Calculated properties

Q: What does HSEsol give for EuB6 in Pm-3m?
A: The Eu spin moment is 6.86 μ_B.

Q: What does HSE06 give for EuCd₂P₂ in P-3m1?
A: The Eu spin moment is 6.91 μ_B.